When holes in AgCuIn2Te4 (space group I-4) is calculated with r²SCAN + spin-orbit coupling (remark: The undoped crystal's own electrons and holes change the coefficient by 10 μV/K or more up to 10¹⁸ per cm³ at 600 K and up to 10¹⁹ at 900 K, and the second set's often at heavier doping and lower temperature too. Those values, of which some even have their sign reversed, hang on the gap, and on giving electrons and holes the same relaxation time. r2SCAN usually makes a gap too narrow. HSE06 gives these bands a gap of 0.75 eV), the Seebeck coefficient α for a doping density of 1e+18/cm³ at 900 K is -91 μV/K, the Seebeck coefficient α for a doping density of 1e+19/cm³ at 900 K is 252 μV/K, the Seebeck coefficient α for a doping density of 1e+20/cm³ at 900 K is 228 μV/K and the Seebeck coefficient α for a doping density of 1e+21/cm³ at 900 K is 96 μV/K.
We ran r²SCAN + spin-orbit coupling on valence-band holes in Bi2MoO6 (space group Cmce) (remark: The undoped crystal's own electrons and holes change the coefficient by 10 μV/K or more up to 10¹⁹ per cm³ at 600 K and up to 10²⁰ at 900 K, and the second set's often at heavier doping and lower temperature too. Those values, of which some even have their sign reversed, hang on the gap, and on giving electrons and holes the same relaxation time. r2SCAN usually makes a gap too narrow. HSE06 gives these bands a gap of 1.02 eV) and found that its Seebeck coefficient α for a doping density of 1e+18/cm³ at 900 K is -203 μV/K, its Seebeck coefficient α for a doping density of 1e+19/cm³ at 900 K is -174 μV/K, its Seebeck coefficient α for a doping density of 1e+20/cm³ at 900 K is 228 μV/K and its Seebeck coefficient α for a doping density of 1e+21/cm³ at 900 K is 249 μV/K.
We ran DFT-r2SCAN on CuHg2BSe4 (space group I-4) (temp. 300 K) and found that its phonon thermal conductivity along the a axis is 0.72 W/m·K, its b-axis lattice thermal conductivity is 0.72 W/m·K and its lattice thermal conductivity κ_l in the c direction is 0.60 W/m·K.
We ran r²SCAN+rVV10 on CdGa4Sb4Se (space group R3m) and found that its maximum phonon frequency is 254 cm⁻¹, its maximum longitudinal phonon frequency at the Gamma point is 254 cm⁻¹, its average phonon frequency ⟨ω⟩ is 143 cm⁻¹, its Debye temperature Θ_D based on the mean phonon frequency ⟨ω⟩ is 274 K, its largest phonon band gap is 13 cm⁻¹ and its zero-point energy (ZPE) is 26.6 meV atom⁻¹.
When LiMnVF6 (space group P321) is calculated with r²SCAN+U, the phonon free energy at 50 K is 54 meV atom⁻¹, the phonon free energy at 100 K is 52 meV atom⁻¹, the phonon free energy at 200 K is 42 meV atom⁻¹, the phonon free energy at 298 K is 23 meV atom⁻¹, the phonon free energy at 600 K is -73 meV atom⁻¹ and the phonon free energy at 1000 K is -258 meV atom⁻¹.
We ran r²SCAN + spin-orbit coupling on valence-band holes in Sc2Se2S (space group C2/m) (remark: The undoped crystal's own electrons and holes change the coefficient by 10 μV/K or more up to 10¹⁸ per cm³ at 900 K, and the second set's often at heavier doping and lower temperature too. Those values hang on the gap, and on giving electrons and holes the same relaxation time. r2SCAN usually makes a gap too narrow. HSE06 gives these bands a gap of 1.41 eV) and found that its maximum S²σ/τ at room temperature is 5.0 ×10¹⁰ W/(m K² s), its maximum S²σ/τ at 600 K is 14 ×10¹⁰ W/(m K² s) and its maximum S²σ/τ at 900 K is 29 ×10¹⁰ W/(m K² s).
We ran HSE06 + spin-orbit coupling on Ag5AsSe4 (space group P1) and found that its S (undoped, highest-σ direction, 900 K) is -202 μV/K, its thermopower S at 900 K (undoped, direction of second-highest electrical conductivity) is -757 μV/K and its Seebeck coefficient S of the undoped material at 900 K along the principal axis of lowest conductivity is -481 μV/K.
When SrCuScTeS2 (space group Cmcm) is calculated with DFT-r2SCAN, the Frohlich constant for electrons is 1.88, the stabilisation energy of the electron polaron is 57 meV, the electron polaron mass is 1.5 m_0, the hole polaron coupling constant (Froehlich alpha) is 1.42, the hole-polaron binding energy E_b is 43 meV and the hole-polaron mass m_pol is 0.66 m_0.